amorphous-phase La2O3, reaction La-O + HCl → La-Cl + H-O of one molecule with one La-O bond, product state at one 2.33 Å bond chosen for a low-energy transition state, attacked La bonded to 5 O, leaving O bonded to 3 La at 104° and 141° to that bond by r2SCAN+rVV10 (remark: a learned potential made the glass; other bonds change too; the molecule falls apart with no barrier; the attacked bond doesn't fully break) → atoms-in-molecules (AIM) charge on the La undergoing attack 2.08 e, atoms-in-molecules (AIM) net charge of the leaving oxygen -1.34 e, Bader charge of the molecule-derived Cl -0.80 e, partial charge (Bader) on the transferred H 0.57 e